DFT results

We ran DFT (r2SCAN) on Li5Sn2 [R-3m] and found that its ΔHf is -0.44 eV/atom. In experiments on Li5Sn2 (R-3m), the formation enthalpy is -282 kJ/mol (δ).

When Hf4NbC5 [I4/m] is calculated with DFT (r2SCAN), the per-atom electron population of the occupied Hf(5d) states is 2.8, the per-atom electron population of the occupied Nb(4d) states is 3.7, the per-atom electron population of the occupied C(2p) states is 3.3 and the barycentre of the filled part of the C 2p band referenced to the Fermi energy is -3.45 eV.

When Ba6Te3SI2 [C2/m] is calculated with r²SCAN+rVV10, the ΔHf is -2.00 eV/atom.

We ran r²SCAN + SOC on AgCd₂AlS₄ [#121] and found that its spin-splitting energy ΔE (VB) is 3 meV and its conduction band spin-splitting energy is 0.00 meV.

When Y3ReB7 [Cmcm] is calculated with DFT (r2SCAN), the imaginary part of the interband dielectric function at 0.5 eV is 25, the imaginary part of the interband dielectric function at 0.75 eV is 17, the imaginary part of the interband dielectric function at 1 eV is 20, the imaginary part of the interband dielectric function at 1.25 eV is 20, the imaginary part of the interband dielectric function at 1.5 eV is 15 and the imaginary part of the interband dielectric function at 2 eV is 13.

We ran DFT (r2SCAN) on Ag2Au3Zn7 [P2/m] and found that its CIELAB lightness is 87, its CIELAB red-green coordinate a* is 0.00, its colour coordinate b* is 1 and its C* value in CIELAB color space is 1.

We ran r²SCAN+rVV10 on C₁₂H₂₃PSe [#2] and found that its theoretical E_gap is 4.24 eV.

We ran DFT (r2SCAN) on Rb₂CuFe(CN)₆ [#139] and found that its ⟨q_Bader⟩(Rb) is 0.93 e, its ⟨q_Bader⟩(Cu) is 1.31 e, its ⟨q_Bader⟩(Fe) is 1.04 e, its ⟨q_Bader⟩(C) is 0.82 e and its ⟨q_Bader⟩(N) is -1.52 e.

When Ti₅P₃ [#193] is calculated with DFT (r2SCAN), the imaginary part of the interband dielectric function at 0.5 eV is 68, the imaginary part of the interband dielectric function at 0.75 eV is 49, the imaginary part of the interband dielectric function at 1 eV is 41, the imaginary part of the interband dielectric function at 1.25 eV is 36, the imaginary part of the interband dielectric function at 1.5 eV is 31 and the imaginary part of the interband dielectric function at 2 eV is 20.

We ran r²SCAN+rVV10 on Rb₂Y₂HfS₆ [#12] and found that its Vzz(Rb) is -6.09 ×10²¹ V/m², its EFG asymmetry parameter η at the Rb site is 0.15, its Rb quadrupolar coupling magnitude is 19.7 MHz, its highest Rb NQR frequency is 9.87 MHz, its Vzz(Y) is 2.13 ×10²¹ V/m² and its EFG asymmetry parameter η at the Y site is 0.14.

When Nb₂Pd₉Pt [#123] is calculated with DFT (r2SCAN), the bare Drude plasma energy is 3.50 eV, the minimum unscreened plasma energy over polarizations is 2.05 eV, the energy of the lowest plasmon mode is 8.64 eV, the LSPR quality factor −ε′/ε″ (λ = 633 nm) is 0.10, the αs (opaque sample) is 35 % and the luminous transmittance of a 10 nm thick film is 12 %.

We ran r²SCAN+U on K₂LiNpBr₆ [#14] and found that its energy above the convex hull is 30 meV per atom and its ρ_calc is 4.10 g cm⁻³.

When Sc₂RhPt₅ [#55] is calculated with DFT (r2SCAN), the per-atom electron population of the occupied Sc(3d) states is 1.9, the barycentre of the filled part of the Sc 3d band referenced to the Fermi energy is -2.97 eV, the per-atom electron population of the occupied Rh(4d) states is 8.3, the barycentre of the filled part of the Rh 4d band referenced to the Fermi energy is -2.34 eV, the per-atom electron population of the occupied Pt(5d) states is 8.9 and the barycentre of the filled part of the Pt 5d band referenced to the Fermi energy is -3.47 eV.

We ran DFT (r2SCAN) on YPt5Si [P4/mmm] and found that its ΔHf is -0.98 eV/atom.

When Tb₂FeC₄ [#72] is calculated with DFT (r2SCAN), the average Bader volume of Tb is 15.2 Å^3, the average Bader volume of Fe is 11.4 Å^3 and the average Bader volume of C is 12.3 Å^3.

We ran DFT (r2SCAN) on CaLaRh₄In₂ [#187] and found that its per-atom electron population of the occupied La(5d) states is 2.1, its barycentre of the filled part of the La 5d band referenced to the Fermi energy is -2.46 eV, its per-atom electron population of the occupied La(4f) states is 0.3, its barycentre of the filled part of the La 4f band referenced to the Fermi energy is -1.49 eV, its per-atom electron population of the occupied Rh(4d) states is 8.5 and its barycentre of the filled part of the Rh 4d band referenced to the Fermi energy is -1.79 eV.

When RbLiZnS₂ [#119] is calculated with hybrid DFT (HSE06), the theoretical E_gap is 3.70 eV.

When FeCo₂Al₄ [#139] is calculated with DFT (r2SCAN), the 450 nm reflectance is 47 %, the 550 nm reflectance is 53 %, the 633 nm reflectance is 58 % and the 650 nm reflectance is 59 %.

When CsMnP₂Se₇ [#5] is calculated with hybrid DFT (HSE06), the theoretical band gap in one spin channel is 2.25 eV.

When Tl2DyHoSe4 [P2/m] is calculated with hybrid DFT (HSE06) (remark: 4f levels left out), the theoretical Eg (direct) is 1.82 eV, the theoretical fundamental gap including spin–orbit effects is 1.57 eV and the theoretical minimum direct band gap with spin-orbit coupling is 1.76 eV.

We ran DFT (r2SCAN) on La₂ZnAl₃ [#69] and found that its mean atomic volume is 24.4 Å3/atom.

We ran DFT (r2SCAN) on KCrUO₆(NO₃) [#14] and found that its per-atom electron population of the occupied K(3p) states is 6.0, its K 3p-band center vs. VBM (occupied states) is -10.70 eV, its per-atom electron population of the occupied Cr(3d) states is 3.9, its Cr 3d-band center vs. VBM (occupied states) is -3.73 eV, its per-atom electron population of the occupied U(6d) states is 1.6 and its U 6d-band center vs. VBM (occupied states) is -3.07 eV.

When HfNbNi₁₄ [#123] is calculated with DFT (r2SCAN), the Fermi-level DOS projected onto Hf 5d orbitals (per eV per Hf atom) is 0.15, the Fermi-level DOS projected onto Nb 4d orbitals (per eV per Nb atom) is 0.36 and the Fermi-level DOS projected onto Ni 3d orbitals (per eV per Ni atom) is 0.70.

We ran r²SCAN+rVV10 on LiNb₆Cl₁₉ [#51] and found that its ⟨q_Bader⟩(Li) is 0.91 e, its ⟨q_Bader⟩(Nb) is 1.74 e and its ⟨q_Bader⟩(Cl) is -0.60 e.